* PdS(101) [P42/m]/FeSi(110) [P213]: r2SCAN+rVV10 work of separation 2.42 J/m², shortest distance across 2.15 Å, interface dipole -0.03 eV